{"formula": "Σ65 (11 3 0)[001] symmetric tilt grain boundary in bcc W", "xc": "PBEsol with spin–orbit coupling + Landauer transport", "remark": "the same calculation in r2SCAN missed its lab check", "area-specific resistance [fΩ m²]": 1.08, "⟨R⟩, average electron reflection probability [%]": 46.7, "Landauer conductance per unit area [×10¹⁵ S/m²]": 0.4312}